First-principles data

Calculations on CO adsorbed on Ge(100)-(2×1), with one SH and one H on each dimer, and every SH on the same side of the row (coverage 0.78 per nm², intact) with r2SCAN+rVV10 yield a surface deformation energy of 0.02 eV, a deformation energy of the adsorbate of 0.00 eV, a ΔE_int of the deformed adsorbate and slab of -0.16 eV, a nonlocal dispersion contribution to the adsorption energy of -0.10 eV, a ZPE change on adsorption of 0.03 eV and an ω_max of the adsorbate (harmonic) of 2179 1/cm.

Calculations on adsorbed MoO2Cl2 on bare Au(111) (coverage 0.86 × 10¹⁴ cm⁻², molecular state) with r2SCAN+rVV10 (remark: the real surface's reconstruction is left out) yield a surface deformation energy of 0.00 eV, a deformation energy of the adsorbate of 0.01 eV, a ΔE_int of the deformed adsorbate and slab of -0.67 eV, a nonlocal dispersion contribution to the adsorption energy of -0.43 eV, a ZPE change on adsorption of 0.00 eV and an ω_max of the adsorbate (harmonic) of 1025 1/cm.

With r2SCAN+rVV10, we obtain for C2H4 adsorbed on amorphous HfO2 (F: 6.7 nm⁻²) (coverage 0.84 × 10¹⁴ cm⁻², molecular state) (remark: one small patch, and a learned potential made the glass; the surface is metastable, as it has a lower form) a surface deformation energy of 0.19 eV, a deformation energy of the adsorbate of 0.00 eV, a ΔE_int of the deformed adsorbate and slab of -0.85 eV, a nonlocal dispersion contribution to the adsorption energy of -0.18 eV, a ZPE change on adsorption of 0.07 eV and an ω_max of the adsorbate (harmonic) of 3240 1/cm.

With r2SCAN+rVV10, we obtain for CoCp2 adsorbed on 4H-SiC(0001), with one H on each top Si atom (coverage 1.02 × 10¹⁴ cm⁻², molecular state) (remark: the gap nearly closes, so it's sensitive to the cell and method) a surface deformation energy of 0.00 eV, a deformation energy of the adsorbate of 0.00 eV, a ΔE_int of the deformed adsorbate and slab of -0.38 eV and a nonlocal dispersion contribution to the adsorption energy of -0.30 eV.

Calculations on dicobalt hexacarbonyl tert-butylacetylene adsorbed on fluorinated bixbyite In2O3(111), with 3.4 bridging F per nm² (coverage 0.56 × 10¹⁴ cm⁻², molecular state) with r2SCAN+rVV10 yield a surface deformation energy of 0.06 eV, a deformation energy of the adsorbate of 0.06 eV, a ΔE_int of the deformed adsorbate and slab of -1.26 eV and a nonlocal dispersion contribution to the adsorption energy of -0.69 eV.

With r2SCAN+rVV10, we obtain for EtOH adsorbed on fluorinated bixbyite Y2O3(111), with 9.3 F per nm² (coverage 0.52 per nm², intact) (remark: one of several forms of this termination) a surface deformation energy of 0.12 eV, a deformation energy of the adsorbate of 0.04 eV, a ΔE_int of the deformed adsorbate and slab of -1.21 eV and a nonlocal dispersion contribution to the adsorption energy of -0.21 eV.

With r2SCAN+rVV10, we obtain for WF6 adsorbed on GaN(0001), with H on three in four of the top Ga atoms (coverage 0.95 per nm², intact) (remark: the slab has an unscreened polarization field; a bond of the surface opens) a surface deformation energy of 0.89 eV, a deformation energy of the adsorbate of 1.58 eV, a ΔE_int of the deformed adsorbate and slab of -3.43 eV and a nonlocal dispersion contribution to the adsorption energy of -0.40 eV.

Calculations on Hf(NMe2)4 adsorbed on hydroxylated monoclinic ZrO2(001), with 7.5 bridging OH per nm² (coverage 0.93 × 10¹⁴ cm⁻², molecular state) with r2SCAN+rVV10 (remark: at best metastable, as a reacted form is lower in r2SCAN+rVV10) yield a surface deformation energy of 1.61 eV, a deformation energy of the adsorbate of 2.70 eV, a ΔE_int of the deformed adsorbate and slab of -6.57 eV and a nonlocal dispersion contribution to the adsorption energy of -1.20 eV.

Calculations on EtSH adsorbed on bare tetragonal W2N(001), of the β-Mo2N type (coverage 0.68 per nm², intact) with r2SCAN+rVV10 (remark: the surface is metastable, as it has a lower form; at best metastable, as a reacted form is lower in r2SCAN+rVV10) yield a surface deformation energy of 0.14 eV, a deformation energy of the adsorbate of 0.04 eV, a ΔE_int of the deformed adsorbate and slab of -1.82 eV and a nonlocal dispersion contribution to the adsorption energy of -0.40 eV.

Calculations on SiHMe3 adsorbed on hydroxylated rutile SnO2(110), with 4.7 terminal OH and 4.7 bridging OH per nm² (coverage 0.78 × 10¹⁴ cm⁻², molecular state) with r2SCAN+rVV10 (remark: at best metastable, as a reacted form is lower in r2SCAN+rVV10) yield a surface deformation energy of 0.01 eV, a deformation energy of the adsorbate of 0.00 eV, a ΔE_int of the deformed adsorbate and slab of -0.43 eV and a nonlocal dispersion contribution to the adsorption energy of -0.29 eV.

With r2SCAN+rVV10, we obtain for Mo(CO)6 adsorbate on a fluorinated anatase TiO2(101) slab with 5.2 nm⁻² terminal F and 5.2 nm⁻² bridging F (coverage 0.86 × 10¹⁴ cm⁻², molecular state) (remark: the gap nearly closes, so it's sensitive to the cell and method) a surface deformation energy of 0.02 eV, a deformation energy of the adsorbate of 0.01 eV, a ΔE_int of the deformed adsorbate and slab of -0.53 eV and a nonlocal dispersion contribution to the adsorption energy of -0.37 eV.

With r2SCAN+rVV10, we obtain for dicobalt hexacarbonyl tert-butylacetylene adsorbed on clean Pt(111) (coverage 0.94 × 10¹⁴ cm⁻², molecular state) (remark: the program warned about an electronic state; partly dissociated, with a bond stretched by over 18%; at best metastable, as a reacted form is lower in r2SCAN+rVV10) a surface deformation energy of 0.67 eV, a deformation energy of the adsorbate of 6.95 eV, a ΔE_int of the deformed adsorbate and slab of -13.23 eV and a nonlocal dispersion contribution to the adsorption energy of -1.65 eV.